{"compound": "lanthanum rhodate (LaRhO3)", "space_group": "Cmcm", "method": "r2SCAN", "O 2p orbital occupancy per atom": 4.8, "occupied O 2p band centre relative to the VBM [eV]": -4.12}
{"compound": "C20H16N4O4", "space_group": "P-1", "method": "r2SCAN+rVV10", "hole effective mass mh* at 14° from the b* axis [m₀]": 3.4, "effective hole mass along a direction tilted 15° from the c axis [m₀]": 20}
{"compound": "Bi2212 (Sr2CaBi2Cu2O8)", "space_group": "Ccc2", "method": "r2SCAN", "average on-site plus induced spin moment μs per Cu [Bohr magnetons]": 0.56}
{"compound": "strontium fluoride (Sr4F9)", "space_group": "I4/mmm", "method": "r2SCAN", "electron DOS effective mass [m₀]": 6.5, "effective density of states at the conduction band edge at 300 K [cm⁻³]": 4.2e+20, "mh* [m₀]": 3.7, "m*_DOS,h [m₀]": 5.4, "effective DOS Nv (T = 300 K) [cm⁻³]": 3.1e+20, "valence-band separation Ev1 − Ev2 within the VBM spin channel [eV]": 0.03}